First-principles data

| Crystal | Space group | Method | Bulk modulus B [GPa] |
|---|---|---|---|
| rhombohedral ZnSrO$_2$ | R$\bar{3}$m, rhombohedral | SevenNet-0 (machine-learned potential) | 50 |
| tetragonal Ca$_2$LiNS | P4/mmm, tetragonal | PBEsol | 68 |